Computed values

Q: What does optPBE-vdW give for Ce1 La1 Pt8 (space group P4/mmm) (superlattice, 1/1 stacking) (remark: doubtful)?
A: The refractive index at 589 nm is 3.526.